Simulation summary

Formula  Case  Method  Remark  Result
clean Si(111)-(2×2) with adatoms  reaction B2H6(g) → BH3* + BH3(g) (dissociative adsorption; one BH3 stays on the Si rest atom) at an adatom and the nearest rest atom (bare Si and bare Si), 1.54 nm² supercell  rev-vdW-DF2//r2SCAN+rVV10  not checked against measurements  adsorption energy before reaction (negative if bound) -0.32 eV; reaction energy (from the separated reactants to the separated products) 0.51 eV
amorphous SiO2 surface bearing 4.1 OH groups per nm²  reaction O-Si(SiCl3)Cl2* + H2O → O-Si(SiCl3)Cl(OH)* + HCl (co-reactant's ligand exchange; following O-H* + Si2Cl6 → O-Si(SiCl3)Cl2* + HCl; the grafted Si is bonded to one O of the surface; SiCl3 = trichlorosilyl), 1.45 nm² supercell  ωB97M-V//r2SCAN+rVV10  not checked against measurements; one patch of a glass that a learned potential made  adsorption energy before reaction (negative if bound) -0.49 eV; reaction energy (from the separated reactants to the separated products) -0.25 eV; reaction energy (from the separated reactants to the adsorbed products, before desorption) -0.46 eV; desorption energy of the gaseous product 0.21 eV